Calculated properties

We ran DFT (LDA) on a C-for-N substitution (site 4 of 6) in Al3B5N8 (space group Cm) (1 of 16 replaced) (remark: doubtful: it includes the strain energy of another functional's geometry) and found that its substitutional energy is 4.91 eV.
When a (0 1 0)-oriented O4RuTi surface (space group Cmmm) (13.3 Å slab) is calculated with DFT (r2SCAN), the magnetization M is 0.33 μB per atom.